Task: estimate the r2SCAN+rVV10 result for the band of the antisymmetric N-C stretch of CH3 bonded to N (mixed with the rock of CH3 bonded to N; one mode per cell) at the reacting site before the step O-H* + O-Hf(C5H5)(NMe2)2* → (O)2Hf(C5H5)(NMe2)* + HNMe2 (earlier: HfCp(NMe2)3 binds at O-H and loses NMe2 as HNMe2) on a-SiO₂ (4.1 OH/nm²) (1.5 nm² per periodic cell) (remark: such values missed their lab check in r2SCAN+rVV10; one small patch, and a learned potential made the glass).
Answer: ν̃_harm 1164 1/cm

Task: estimate the r2SCAN+rVV10 result for a gain peak (mostly the antisymmetric Ge-H stretch of GeH3 bonded to Ge) in the infrared difference spectrum (after less before, reacting groups only, field normal to the surface, 20 cm-1 line width) of the step Ge2H6(g) → GeH3* + GeH3* (at neighbouring atoms of two dimers in one row (bare Si and bare Ge)) on Si(001)-(2×1) surface terminated with hydrogen except at the reaction site (2.4 nm² per periodic cell) (remark: the product may have lower forms).
Answer: ν̃_harm 2151 1/cm

Task: estimate the r2SCAN+rVV10 result for the band of the antisymmetric deformation of CH3 bonded to Si (4 modes per cell) at the reacting site after the step N-H* + SiMe2(NMe2)2 → N-SiMe2(NMe2)* + HNMe2 on NH₂/NH-terminated β-Si₃N₄(0001) (6.0 NH₂ nm⁻², 6.0 NH nm⁻²) (1.5 nm² per periodic cell) (remark: such values missed their lab check in r2SCAN+rVV10; the product may have lower forms).
Answer: harmonic freq. (intensity-weighted avg.) 1453 1/cm and harmonic wavenumber after deuteration (H → D) 1045 1/cm